DFT results

Q: What does r2SCAN+rVV10 give for the reaction Si-C + HCl → Si-Cl + H-C of one molecule with one Si-C bond in a-SiCN:H (39 at.% H, Si36N22C28H54) (at one 1.89 Å bond picked for a low transition state and for a low product, with the attacked Si bonded to 1 H, 1 N and 2 C, and the leaving C to 1 H and 3 Si at angles of 90°, 110° and 146° to the bond, with the molecule beside it, before it reacts) (remark: the glass is a bond-switching model)?
A: The QTAIM charge of the attacked Si center is 2.83 e, the Bader charge on the leaving C atom is -2.11 e, the Bader charge on the Cl atom of the molecule is -0.37 e and the QTAIM charge of the transferred H atom is 0.32 e.

Task: estimate the rev-vdW-DF2//r2SCAN+rVV10 result for the reaction InCp → In* + C5H5* (InCp = (cyclopentadienyl)indium) on amorphous Al2O3 surface with an OH density of 7.2 nm⁻² (lateral cell area: 1.11 nm²) (remark: not checked against measurements; one patch of a glass that a learned potential made; other bonds change too; the slab has a lower form).
Answer: ΔE_rxn (separated reactants → adsorbed products) 0.11 eV